Task: estimate the r²SCAN+SOC result for Ta3MoC4 [I4/mmm, no. 139].
Answer: atomic volume 11 Å³/atom

Q: What does HSE06 give for Ta2W3Co4 [P-3m1]?
A: The atomic volume is 15 Å³/atom.